Simulation summary

Calculations on ordered Al0.5In0.5Te [P4/mmm, #123] with PET-OMAD-S (machine-learned potential) yield a highest zone-centre vibration of the computed cell of 145.9 cm⁻¹ and an energy of mixing from InTe and AlTe in the Fm-3m structure of 36.55 meV/atom. With DFT-HSE06, we obtain for Y4Al3GaO12 [P-1, #2] a highest zone-centre vibration of the computed cell of 727.1 cm⁻¹ and an energy of mixing from YGaO3 and YAlO3 in the Pnma structure of 4.461 meV/atom. With DFT-HSE06, we obtain for Cs4BaSr3Bi4 [I-42m, #121] a highest zone-centre vibration of the computed cell of 132.5 cm⁻¹ and an energy of mixing from CsSrBi and CsBaBi in the P4/nmm structure of 3.037 meV/atom. Calculations on CsRbAu2F8 [Imm2, #44] with SevenNet-0 (machine-learned potential) yield a highest zone-centre vibration of the computed cell of 561.6 cm⁻¹. Calculations on InAlGa2As4 [I-4, #82] with DFT-PBEsol yield a highest zone-centre vibration of the computed cell of 338.6 cm⁻¹ and an energy of mixing from InGa3As4 and InAl3As4 in the I-42m structure of 1.689 meV/atom. With DFT-PBEsol, we obtain for Fr2AgAuS2 [C2/m, #12] a highest zone-centre vibration of the computed cell of 332.8 cm⁻¹ and an energy of mixing from FrAgS and FrAuS in the Cmcm structure of -1.239 meV/atom. Calculations on CsInSe2 [C2/c] with DFT-r2SCAN yield a highest zone-centre vibration of the computed cell of 240.9 cm⁻¹. Calculations on ordered HgTe0.5Se0.5 [Pmn21, #31] with DFT (LDA) yield a highest zone-centre vibration of the computed cell of 176.1 cm⁻¹ and an energy of mixing from HgSe and HgTe in the Pnma structure of 9.561 meV/atom. Calculations on Cs2RbKCl4 [P2/m] with DFT-r2SCAN yield a highest zone-centre vibration of the computed cell of 145.9 cm⁻¹. With DFT-PBEsol, we obtain for ordered Mg0.5Zn0.5Se [P-4m2, #115] a highest zone-centre vibration of the computed cell of 303.5 cm⁻¹ and an energy of mixing from ZnSe and MgSe in the F-43m structure of 16.23 meV/atom. Calculations on magnesium oxide (MgO) [P42/mnm, #136] with DFT-PBEsol yield a highest zone-centre vibration of the computed cell of 602.9 cm⁻¹. With DFT-HSE06, we obtain for Rh2As2SeS [P21, #4] a highest zone-centre vibration of the computed cell of 379.8 cm⁻¹ and an energy of mixing from RhAsS and RhAsSe in the P213 structure of 12.62 meV/atom.